First-principles data

layer of adsorbed acetylacetonate ligands on the Ni/Si-terminated NiSi(111) surface, 1.16 nm² cell, acac: acetylacetonate / optB88-vdW//rev-vdW-DF2 (remark: not checked against measurements; the surface itself rearranges; a forced packing, past saturation) / coverage-dependent average formation energy per adsorbate, θ = 5.2 nm⁻², relative to CH4, H2O and H2 in the gas phase: 4.96 eV
layer of Me-amd* on Cu(111), 0.9 nm² cell, Me-amd: N,N'-dimethylacetamidinate / rev-vdW-DF2 (remark: not checked against measurements) / coverage-dependent average formation energy per adsorbate, θ = 1.1 nm⁻², relative to CH4, NH3 and H2 in the gas phase: 3.78 eV / coverage-dependent average formation energy per adsorbate, θ = 2.2 nm⁻², relative to CH4, NH3 and H2 in the gas phase: 3.74 eV / coverage-dependent average formation energy per adsorbate, θ = 3.3 nm⁻², relative to CH4, NH3 and H2 in the gas phase: 3.91 eV / coverage-dependent average formation energy per adsorbate, θ = 4.4 nm⁻², relative to CH4, NH3 and H2 in the gas phase: 4.50 eV
O/RhSi(011) with Si termination (MnP-type, b < a < c setting), 1.58 nm² cell / rev-vdW-DF2 (remark: not checked against measurements; lies above a mixture of thinner and denser layers in rev-vdW-DF2) / mean reaction energy per adsorbate for forming the adlayer from O2(g), at 2.5 nm⁻²: -2.30 eV
an adlayer of atomic Br on N/Ti-terminated TiN(100), 1.07 nm² cell / rev-vdW-DF2 (remark: not checked against measurements) / mean reaction energy per adsorbate for forming the adlayer from Br2(g), at 7.5 nm⁻²: -1.78 eV / mean reaction energy per adsorbate for forming the adlayer from Br2(g), at 8.4 nm⁻²: -1.67 eV / mean reaction energy per adsorbate for forming the adlayer from Br2(g), at 9.3 nm⁻²: -1.49 eV / mean reaction energy per adsorbate for forming the adlayer from Br2(g), at 11.2 nm⁻²: -1.22 eV
adlayer of SiF on the Si-terminated (10-12) surface of TaSi2, 1.53 nm² cell / rev-vdW-DF2 (remark: not checked against measurements) / coverage-dependent average formation energy per adsorbate, θ = 0.7 nm⁻², relative to HF, SiH4 and H2 in the gas phase: -1.77 eV / coverage-dependent average formation energy per adsorbate, θ = 2.0 nm⁻², relative to HF, SiH4 and H2 in the gas phase: -1.82 eV / coverage-dependent average formation energy per adsorbate, θ = 3.9 nm⁻², relative to HF, SiH4 and H2 in the gas phase: -1.79 eV / coverage-dependent average formation energy per adsorbate, θ = 7.9 nm⁻², relative to HF, SiH4 and H2 in the gas phase: -1.58 eV / coverage-dependent average formation energy per adsorbate, θ = 9.8 nm⁻², relative to HF, SiH4 and H2 in the gas phase: -1.40 eV
atomic I adlayer on the Sc/Si-terminated ScSi(010) surface (c < a < b), 1.16 nm² cell / rev-vdW-DF2 (remark: not checked against measurements; the program warned about an electronic state) / mean reaction energy per adsorbate for forming the adlayer from I2(g), at 6.0 nm⁻²: -2.31 eV / mean reaction energy per adsorbate for forming the adlayer from I2(g), at 6.9 nm⁻²: -2.20 eV
EtCp overlayer on the (0001) face of cobalt, 1.33 nm² cell / optB88-vdW//rev-vdW-DF2 (remark: not checked against measurements) / adsorbate formation energy averaged over the layer, 0.8 nm⁻², with chemical potentials set by CH4(g) and H2(g): 5.41 eV / adsorbate formation energy averaged over the layer, 1.5 nm⁻², with chemical potentials set by CH4(g) and H2(g): 5.47 eV / adsorbate formation energy averaged over the layer, 2.3 nm⁻², with chemical potentials set by CH4(g) and H2(g): 5.46 eV / adsorbate formation energy averaged over the layer, 3.0 nm⁻², with chemical potentials set by CH4(g) and H2(g): 5.66 eV / adsorbate formation energy averaged over the layer, 3.8 nm⁻², with chemical potentials set by CH4(g) and H2(g): 6.17 eV
atomic hydrogen adsorbed as a layer on W(110), 1.14 nm² cell / optB88-vdW//rev-vdW-DF2 / mean reaction energy per adsorbate for forming the adlayer from H2(g), at 0.9 nm⁻²: -0.68 eV / mean reaction energy per adsorbate for forming the adlayer from H2(g), at 2.6 nm⁻²: -0.72 eV / mean reaction energy per adsorbate for forming the adlayer from H2(g), at 5.3 nm⁻²: -0.71 eV / mean reaction energy per adsorbate for forming the adlayer from H2(g), at 7.9 nm⁻²: -0.70 eV / mean reaction energy per adsorbate for forming the adlayer from H2(g), at 10.5 nm⁻²: -0.70 eV / mean reaction energy per adsorbate for forming the adlayer from H2(g), at 14.1 nm⁻²: -0.67 eV